Computed values

Within MACE-MPA-0 (machine-learned potential), CuAuAgIn [I-4m2] (remark: without LO-TO splitting) is found to have a maximum zone-center phonon frequency (no LO-TO splitting) of 143 cm⁻¹.
Within MACE-MPA-0 (machine-learned potential), PdNiO₂ [#166] (biaxially strained by -0.5% in the (0001) plane) (remark: without LO-TO splitting) is found to have a maximum zone-center phonon frequency (no LO-TO splitting) of 515 cm⁻¹.
Within HSE12s, BaMg₂In₂ [#139] (remark: without LO-TO splitting) is found to have a maximum zone-center phonon frequency (no LO-TO splitting) of 203 cm⁻¹.
Ni₄NbWAl₆ [#12] was studied in r2SCAN (remark: without LO-TO splitting), where its maximum zone-center phonon frequency (no LO-TO splitting) equals 443 cm⁻¹.